{"formula": "Al2 Mg1 Pd3", "sg": "P4/mmm", "xc": "r²SCAN", "width of the hyperbolic region [eV]": 0.00, "avg. Im ε_inter for λ from 800 to 2500 nm": 19}
{"formula": "As3 Ca2 In1 Rh4", "sg": "P-4m2", "xc": "r²SCAN", "width of the hyperbolic region [eV]": 0.00, "avg. Im ε_inter for λ from 800 to 2500 nm": 40}
{"formula": "Mg4Pd5In", "sg": "P4/mmm", "xc": "r²SCAN", "width of the hyperbolic region [eV]": 0.00, "avg. Im ε_inter for λ from 800 to 2500 nm": 15}
{"formula": "Mn1 Nb3 Ta4", "sg": "P4/mmm", "xc": "r²SCAN", "width of the hyperbolic region [eV]": 0.00, "avg. Im ε_inter for λ from 800 to 2500 nm": 31}
{"formula": "Ba3CaZn4", "sg": "P4/mmm", "xc": "r²SCAN", "width of the hyperbolic region [eV]": 0.00, "avg. Im ε_inter for λ from 800 to 2500 nm": 28}
{"formula": "Ca2 In1 Rh5 Si2", "sg": "P4/mbm", "xc": "r²SCAN", "width of the hyperbolic region [eV]": 0.00, "avg. Im ε_inter for λ from 800 to 2500 nm": 30}
{"formula": "Ca3 Cu4", "sg": "Cmcm", "xc": "r²SCAN", "width of the hyperbolic region [eV]": 0.00, "avg. Im ε_inter for λ from 800 to 2500 nm": 43}
{"formula": "Ge1 Ni2 Sc1", "sg": "P6_3/mmc", "xc": "r²SCAN", "width of the hyperbolic region [eV]": 0.15, "avg. Im ε_inter for λ from 800 to 2500 nm": 27}
{"formula": "Pd9 Sb2 Sn1", "sg": "P4/mmm", "xc": "r²SCAN", "width of the hyperbolic region [eV]": 0.00, "avg. Im ε_inter for λ from 800 to 2500 nm": 29}
{"formula": "Hf3Ir2Ga3", "sg": "P-62m", "xc": "r²SCAN", "width of the hyperbolic region [eV]": 0.00, "avg. Im ε_inter for λ from 800 to 2500 nm": 52}
{"formula": "Sr2In3Bi2", "sg": "C2/m", "xc": "r²SCAN+rVV10", "width of the hyperbolic region [eV]": 0.00, "avg. Im ε_inter for λ from 800 to 2500 nm": 33}
{"formula": "C1 N3 S4 Y8", "sg": "R-3m", "xc": "r²SCAN", "width of the hyperbolic region [eV]": 0.00, "avg. Im ε_inter for λ from 800 to 2500 nm": 2.0}